PBE run on TlSbS3 [Pnma] finished: near-Fermi-level density of states (DOS, window half-width ≈ 0.4 eV) = 0.338 states/eV per atom
PBE+SOC run on monoclinic TiIrSi2 [No. 11] finished: near-Fermi-level density of states (DOS, window half-width ≈ 0.2 eV) = 0.554 states/eV per atom
PBEsol run on orthorhombic Al5P2As2Sb [No. 44] finished: lowest optical phonon frequency at Γ (imaginary shown as negative) = 57.63 cm⁻¹
r²SCAN run on alpha-LiH2N finished: hole eff. mass (directional harmonic avg.) = 4.126 m_0